Calculated properties

formula, system, method, remark, net growth per cycle (GPC) of Mo at 200 °C [atoms/nm²], net growth per cycle (GPC) of Mo at 400 °C [atoms/nm²]
"three-step thermal ALD of Mo on the Mo(110) surface with sequential Mo(CH2CHCH2)4, NH3 and H2 exposures", "doses: 10 Pa for 2 s then 100 Pa for 10 s then 100 Pa for 10 s, with 5 s purges", a mean-field microkinetic model on r²SCAN+rVV10//rev-vdW-DF2 (worse than guessing on published processes), "this model missed its lab check; the precursor already loosens a ligand as it lands; the model has no sink for the precursor's carbon, so any that stays limits growth; no growth of Mo, with solid MoC favoured; that may be false, as this functional puts deposition too far uphill", 0.00, 0.037